{"formula": "TlLaW2O8", "sg": "C2/m", "xc": "r2SCAN", "electron effective mass [m0]": 5.80}
{"formula": "Y2RhSn", "sg": "P21/m, no. 11", "xc": "r2SCAN", "N(E_F) including spin-orbit coupling [per eV per atom]": 0.42}
{"formula": "Ca2Zn4Ga3Al", "sg": "P-4m2", "xc": "r2SCAN", "colour parameter L*": 79, "redness (a*)": -2, "b* value": 2, "C*": 3}
{"formula": "SrCaCuGeSi2", "sg": "Fmmm, no. 69", "xc": "r2SCAN", "intensity reflection coefficient at 450 nm [%]": 46, "intensity reflection coefficient at 550 nm [%]": 42, "intensity reflection coefficient at 633 nm [%]": 39, "intensity reflection coefficient at 650 nm [%]": 38}
{"formula": "Ca3Mo2Si3O12", "sg": "Ia-3d", "xc": "r2SCAN+U", "elastic constant C11 [GPa]": 269, "elastic constant C12 [GPa]": 83.9, "elastic constant C44 [GPa]": 58.0}
{"formula": "Sc3CuIn3Si2", "sg": "P-62m, no. 189", "xc": "r2SCAN", "maximum ρλ over the transport axes [×10⁻¹⁶ Ω m²]": 26.0}
{"formula": "K3PtIn3O8", "sg": "R-3m", "xc": "r2SCAN", "m*_DOS (electrons) [m0]": 2.0, "effective conduction band density of states (300 K) [per cm³]": 6.9e+19, "CB1–CB2 separation [eV]": 0.77, "hole mass [m0]": 2.5, "m_h* (DOS) [m0]": 4.2, "effective density of states for holes at room temperature [per cm³]": 2.1e+20}
{"formula": "Ag3SbS4", "sg": "I-42m, no. 121", "xc": "GW (G₀W₀@r2SCAN)", "quasiparticle weight at the valence band maximum": 0.72, "QP renormalization factor Z_CBM": 0.75}
{"formula": "RbCoScCl6", "sg": "C2, no. 5", "xc": "r2SCAN+U+rVV10", "shortest Co–Cl bond length [Å]": 2.45, "shortest Sc–Cl bond length [Å]": 2.49, "shortest Rb–Cl bond length [Å]": 3.23}
{"formula": "YNbGa", "sg": "P4/nmm, no. 129", "xc": "r2SCAN", "remark": "metallic, and in good metals electrons carry most of the heat", "electron thermal conductivity k_e at room temperature (WF law) [W m⁻¹ K⁻¹]": 27, "Pugh's ratio B/G": 2.32, "longitudinal sound velocity v_L [km s⁻¹]": 4.67, "sound velocity v_T (shear mode) [km s⁻¹]": 2.44, "Debye-averaged speed of sound [km s⁻¹]": 2.73, "θ_D [K]": 291, "amorphous limit of the lattice thermal conductivity [W m⁻¹ K⁻¹]": 0.68}
{"formula": "CaPO3F·2H2O", "sg": "P-1", "xc": "r2SCAN+rVV10", "Pugh's ratio B/G": 2.34, "longitudinal sound velocity v_L [km s⁻¹]": 5.47, "sound velocity v_T (shear mode) [km s⁻¹]": 2.85, "Debye-averaged speed of sound [km s⁻¹]": 3.19, "θ_D [K]": 443, "amorphous limit of the lattice thermal conductivity [W m⁻¹ K⁻¹]": 1.4}
{"formula": "AcRh2Al5", "sg": "Immm, no. 71", "xc": "r2SCAN", "Im ε_inter at ħω = 3 eV": 11, "Im ε_inter at ħω = 5 eV": 8.1}
{"formula": "Mg(VO)4(PO4)4", "sg": "P1, no. 1", "xc": "r2SCAN+U shifted to the HSE06 gap", "computed energy difference ΔE (absorption onset minus band gap) [eV]": 0.17, "photon energy at which the direct absorption coefficient reaches 10 μm⁻¹ [eV]": 3.93, "direct absorption coefficient at 589 nm [per μm]": 0.00, "photovoltaic efficiency limit of a 0.5 μm film from direct optical transitions [%]": 9.8}
{"formula": "C7H19Cl2N3OPtS", "sg": "Cc", "xc": "r2SCAN+rVV10", "mean atoms-in-molecules (AIM) charge on N [e]": -1.26, "mean atoms-in-molecules (AIM) charge on H [e]": 0.09, "mean atoms-in-molecules (AIM) charge on Pt [e]": 0.58, "mean atoms-in-molecules (AIM) charge on C [e]": 0.38, "mean atoms-in-molecules (AIM) charge on O [e]": -1.35, "mean atoms-in-molecules (AIM) charge on S [e]": 1.42}
{"formula": "Rb7NaSi8", "sg": "Pa-3", "xc": "r2SCAN", "shear modulus [GPa]": 7.8, "modulus of elasticity [GPa]": 20.2, "lateral contraction ratio ν": 0.29, "volumetric mass density [g/cm^3]": 2.51, "bulk modulus B [GPa]": 16.0, "universal anisotropy index (5G_V/G_R + K_V/K_R − 6)": 0.00}
{"formula": "Sc2HfPt9", "sg": "P4/mmm, no. 123", "xc": "r2SCAN", "formation energy from the elements [eV/atom]": -1.14}
{"formula": "SrCaLaBiO6", "sg": "P-4n2, no. 118", "xc": "r2SCAN", "Bi 6p PDOS per atom integrated over occupied states": 1.1, "occupied Bi 6p band center relative to the valence band maximum [eV]": -3.50, "O 2p PDOS per atom integrated over occupied states": 5.1, "occupied O 2p band center relative to the valence band maximum [eV]": -1.41}
{"formula": "ordered Mg0.2Zn0.8Pd", "sg": "P4/mmm, no. 123", "xc": "r2SCAN", "Im ε_inter at ħω = 0.5 eV": 49, "Im ε_inter at ħω = 0.75 eV": 23, "Im ε_inter at ħω = 1 eV": 18, "Im ε_inter at ħω = 1.25 eV": 14, "Im ε_inter at ħω = 1.5 eV": 11, "Im ε_inter at ħω = 2 eV": 9.6}
{"formula": "BaCdSn2F8", "sg": "P2/m, no. 10", "xc": "r2SCAN+rVV10 shifted to the HSE06 gap", "index of refraction along a at a wavelength of 589 nm": 1.72, "refractive index n along [010] at λ = 589 nm": 1.75, "RI at 589 nm (along c)": 1.96}
{"formula": "BaLaNiS3", "sg": "Cmcm, no. 63", "xc": "HSE06", "size of the largest magnetic moment inside any nickel atomic sphere [μ_B]": 0.92}
{"formula": "Na2MnCr2Se6", "sg": "C2/m, no. 12", "xc": "r2SCAN", "mean atoms-in-molecules (AIM) charge on Na [e]": 0.86, "mean atoms-in-molecules (AIM) charge on Mn [e]": 1.21, "mean atoms-in-molecules (AIM) charge on Cr [e]": 1.28, "mean atoms-in-molecules (AIM) charge on Se [e]": -0.91}
{"formula": "TiTa2W8", "sg": "C2/m, no. 12", "xc": "r2SCAN", "density of electronic states at ε_F [per eV per atom]": 0.49}
{"formula": "C3H3F3NNaO3S", "sg": "Pnma", "xc": "HSE06", "computed band gap E_g [eV]": 7.76}
{"formula": "Sr2FeGaO5", "sg": "Cmc21", "xc": "r2SCAN+U", "hole mass along the a-axis [m0]": 2.3, "c-axis hole effective mass [m0]": 7.3, "hole effective mass along b [m0]": 21}